Calculations on Ti₂Zr₂GeSi (space group No. 99) ((001) in-plane biaxial strain of -1%) with DFT (PBEsol) yield a density of states within about 0.2 eV of the Fermi level of 0.838 states/eV per atom, an energy relative to the unstrained cell of 3.161 meV/atom and a mean in-plane stress, positive in tension of -2.874 GPa.
Calculations on Zn₂TiGe (space group No. 123) with SCAN+rVV10 yield a density of states within about 0.2 eV of the Fermi level of 0.290 states/eV per atom and a mean Fermi velocity of 6.664 10⁵ m/s.
With DFT (PBEsol), we obtain for HfPdNi2Ge2 (space group P4mm) (+3% biaxial strain in the (001) plane) a density of states within about 0.2 eV of the Fermi level of 0.935 states/eV per atom, a Drude plasma energy (mean over directions) of 3.876 eV, a Drude plasma energy (in the basal plane) of 4.147 eV, a Drude plasma energy (along c) of 3.269 eV, a resistivity times mean free path, ρλ (mean over directions) of 10.11 10⁻¹⁶ Ω m² and a resistivity times mean free path, ρλ (in the basal plane) of 9.353 10⁻¹⁶ Ω m².
With WC, we obtain for 4H-Ag (under uniaxial strain of -2.4% in the [112̄0] direction) a density of states within about 0.2 eV of the Fermi level of 0.279 states/eV per atom and a mean Fermi velocity of 13.51 10⁵ m/s.
With r2SCAN+SOC, we obtain for Ga₂Cu₂ScY (space group No. 164) (3 GPa) a density of states within about 0.2 eV of the Fermi level of 0.378 states/eV per atom.
With WC, we obtain for AuIrWV (space group No. 47) a density of states within about 0.2 eV of the Fermi level of 0.701 states/eV per atom and a mean Fermi velocity of 3.821 10⁵ m/s.
Calculations on AgSO₄ (space group No. 82) with hybrid DFT (HSE06) yield a density of states within about 0.2 eV of the Fermi level of 0.498 states/eV per atom.
Calculations on ZnCs₂F₅ (space group No. 123) ((001) in-plane biaxial strain of -2%) with DFT (r2SCAN) (remark: doubtful: the average over energy may be far from the value at the Fermi level itself, and can even change the other way) yield a density of states within about 0.2 eV of the Fermi level of 0.849 states/eV per atom.
With hybrid DFT (HSE06), we obtain for RuNiCaSi₂ (space group No. 119) (fixed CaPdRuSi₂ cell) a density of states within about 0.2 eV of the Fermi level of 0.274 states/eV per atom.
With OFR2, we obtain for Sr₄La (space group No. 166) a density of states within about 0.2 eV of the Fermi level of 1.353 states/eV per atom.
Calculations on AlGa₂NAs₂ (space group No. 8) with DFT (r2SCAN) yield a density of states within about 0.2 eV of the Fermi level of 0.017 states/eV per atom, a shear modulus (Hill average) of 57.82 GPa, a Young's modulus (Hill average) of 144.2 GPa, a Poisson's ratio (Hill average) of 0.247, a longitudinal speed of sound in a polycrystal of 5.860 km/s and a transverse speed of sound in a polycrystal of 3.397 km/s.
With TM, we obtain for AlNbW₂ (space group No. 131) (remark: doubtful) a density of states within about 0.2 eV of the Fermi level of 0.482 states/eV per atom.